According to harmonic transition-state theory on optB88-vdW//rev-vdW-DF2, the reaction RuCl4* + Al* → RuCl3* + AlCl* on Al-terminated RuAl(100) (remark: the same calculation in rev-vdW-DF2 missed its lab check on barriers; a bond is so stretched that an adsorbate may be little more than its pieces; the saddle is only one stage's, and another may be higher; DFT didn't follow the whole path) has a log10 of the backward rate constant in s⁻¹ (300 °C, per site at unit coverages) of 6.4.

At the rev-vdW-DF2 level, a single F-for-Si substitution 0.6 Å beneath the terminating Ni layer of δ-Ni2Si(100) (F relaxes to an off-site position, axes chosen so that b < a < c) (remark: this method missed its lab check on pure metals; the clean slab may be magnetic) shows a substitution energy (F taken from gaseous HF minus ½ H2, Si returned to solid Si) of 1.87 eV.

At the RPBE//rev-vdW-DF2 level, the reaction N2* → 2 N* on Ir(211) precovered with 11.0 F per nm² (1.09 nm² cell) (remark: the layer rearranges into a higher form than its reference, and a lower one may exist; the barrier may be too high, as the path starts above the reactants' lowest state) shows a reverse activation barrier from the separately adsorbed products of 0.62 eV.

According to dielectric-dependent r2SCAN hybrid on r2SCAN geometries, 90° Shockley partials in cubic CdTe (F-43m, no. 216) (dislocation with b = 1/6⟨112⟩ lying along ⟨110⟩ in the (111) slip plane, lowest-lying core structure located, periodic dipole model, 21 Å between cores) (remark: not checked against measurements; the cell has little or no gap, so it may not be converged; a split core, whose energy depends on the cell) has a line energy (core, elastic and stacking fault parts, mean of the Cd and Te cores) of 0.355 eV/Å.

At the scalar-relativistic r2SCAN level, an isolated pair of neutral Cd and Ba atoms (lowest electronic state found, positive if the Ba end is positive) shows a dipole moment (0.8 Å apart) of -1.78 D, a dipole moment (0.9 Å apart) of 0.05 D, a dipole moment (1 Å apart) of 2.63 D, a dipole moment (1.1 Å apart) of 4.48 D, a dipole moment (1.2 Å apart) of 5.77 D and a dipole moment (1.3 Å apart) of 6.68 D.

According to scalar-relativistic CCSD(T), an isolated pair of neutral Ga and Zr atoms (lowest electronic state found, head-on collision, by centre-of-mass energy) (remark: not checked against measurements) has a distance of closest approach (at 1 eV) of 2.005 Å, a distance of closest approach (at 30 eV) of 1.370 Å, a distance of closest approach (at 100 eV) of 1.080 Å, a distance of closest approach (at 300 eV) of 0.831 Å, a distance of closest approach (at 1000 eV) of 0.611 Å and a distance of closest approach (at 3000 eV) of 0.4314 Å.

According to r2SCAN on r2SCAN+rVV10 geometries, a B atom (in BCl2; bonded to 2 Cl, and to O of the surface) of reacted BCl3 (split into BCl2 (on O) and Cl (on Si)) on amorphous SiO2 with 4.1 F per nm² (coverage 0.69 per nm²) (remark: one small patch, and a learned potential made the glass; the surface is metastable, as it has a lower form; other products may be lower) has a Bader charge of B (ground state) of 2.18 e, a Bader charge of B (with the core hole, counting its charge) of 1.20 e and an adsorbate's gain of Bader electrons with the core hole (which overstates the charge transfer) of 0.45.

At the HSE level, wurtzite GaN with Li on 12.5% of the cation sites and P on 12.5% of the cation sites (stress-free, one quasi-random Ga36Li6P6N48 cell) (remark: this method missed its lab check) shows a calculated band gap (counting any defect levels) of 2.33 eV.

According to LC-ωPBE-D3(BJ)/SMD//B3LYP-D4, water attack facilitated by H3PO4(aq) on the SiN_x model cluster Si(NHSiH3)2(NH2)-NHSiH3 with rupture of the Si–N bond (3 additional explicit H₂O, etchant at 1 mol L⁻¹, associative reaction path) (remark: this method missed its lab check) has a Gibbs energy of the reactant complex relative to the separated reactants (25 °C) of -4.2 kJ/mol, a Gibbs energy of the first transition state relative to the separated reactants (Si-O forms, 25 °C) of 30.9 kJ/mol, a Gibbs energy of the first intermediate relative to the separated reactants (adduct, 25 °C) of 12.6 kJ/mol, a Gibbs energy of the second transition state relative to the separated reactants (2 H transfers, 25 °C) of 18.8 kJ/mol, a Gibbs energy of the second intermediate relative to the separated reactants (adduct, 25 °C) of -16.1 kJ/mol and a Gibbs energy of the third transition state relative to the separated reactants (Si-N breaks, 25 °C) of -7.8 kJ/mol.

At the optB88-vdW//rev-vdW-DF2 level, the formation of Co(CO)* and CH2CHCH2* from Co(CH2CHCH2)(CO)* on the Co/Si-terminated (100) facet of CoSi already carrying 12.8 Si adatoms per nm² (1.17 nm² surface supercell) (remark: this method puts whole depositions too far uphill; the surface itself rearranges) shows a reaction energy (each species adsorbed separately) of -0.78 eV.

At the r2SCAN-D4//ωB97X-D3(BJ) level, the gas-phase dissociative electron attachment e⁻ + Ti(vinyl)(OMe)3 → Ti(vinyl)(OMe)2 + OCH3⁻ (remark: not checked against measurements) shows a thermochemical threshold energy at 0 K of 2.95 eV.

According to r2SCAN ΔSCF, a vacancy of O next to a vacancy of O in alpha-SnO (P4/nmm) (charge +2, atom: Sn with 2 O at 2.18 to 2.20 Å, 2.1 Å from the defect) (remark: such values missed their lab check, which had only other elements) has an initial-state part of the Sn 3d shift (relative to the perfect crystal) of 0.24 eV.

At the HSE06-D3(BJ)//r2SCAN+rVV10 level, the reaction [C4H9S]* + Hf(NMe2)4 → NMe2* + [C4H9S]Hf(NMe2)3 (Hf(NMe2)4 = tetrakis(dimethylamido)hafnium) at a full inhibitor layer of butanethiol (bound by BuSH + OH* → C4H9S* + H2O; 5.2 per nm²), less one molecule per cell, on a-InGaZnO4 with an OH site density of 6.9 sites/nm² (1.16 nm² surface unit cell) (remark: not checked against measurements; one patch of a glass that a learned potential made; the slab has a lower form) shows a reaction energy (from the separated reactants to the adsorbed products) of 0.27 eV and a reaction energy (from the separated reactants to the separated products) of 1.02 eV.

According to r2SCAN+rVV10 on rescaled PBEsol geometries, the solute element Mo at the (111)-oriented free surface of cubic Cu (Fm-3m, no. 225) ((332) vicinal, no reconstruction, step B (close-packed, triangular microfacet), 11.7 Å terraces, 1 Mo/7.6 Å of step, vs. first-layer Mo_Cu at mid-terrace) (remark: not checked against measurements; a single point with large forces left, so relaxing it would change the energy; relaxed with another moment than this method's; a lower electronic state may be missing) has a site energy (in place of a step-edge Cu atom) of 0.17 eV, a site energy (in place of a top-layer Cu atom at the step's foot) of -0.26 eV, a site energy (attached to the step as an adatom, with the extra Cu atom at the bulk's energy) of 0.67 eV and a site energy (as an adatom on the terrace, with the extra Cu atom at the bulk's energy) of 1.34 eV.

According to GGA-PBEsol, randomly placed Pd atoms on Al sites in PdAl (P213) (6.2 per 100 lattice sites, or 12% of the Al sites) has a density of 8.28 g/cm³ and a volume change from the perfect crystal with as many sites (uncertain by 0.5 points or more) of 1.0 %.

According to transition-state theory on rev-vdW-DF2//r2SCAN+rVV10, the reaction Ru(tmm)(CO)3 → Ru(tmm)(CO)2* + CO (Ru(tmm)(CO)3 = tricarbonyl(trimethylenemethane)ruthenium) at a full inhibitor layer of acetylacetone (enol) (bound by Hacac + NH2* → C5H7O2* + NH3; 3.4 per nm²), less one molecule per cell, on amorphous Si3N4 surface with 4.3 NH2 nm⁻² and 4.3 NH nm⁻² (cell footprint 1.16 nm², gas pressure set to 10 Pa) (remark: not checked against measurements; from a constrained structure, not a true saddle; its edge-sharing tetrahedra may be unusually reactive; one patch of a glass that a learned potential made; the slab has a lower form; with estimated vibrations) has a log10 of the net rate per site in s⁻¹, ignoring competing reactions (150 °C) of -17.0, a log10 of the net rate per site in s⁻¹, ignoring competing reactions (250 °C) of -13.7 and a log10 of the net rate per site in s⁻¹, ignoring competing reactions (350 °C) of -11.5.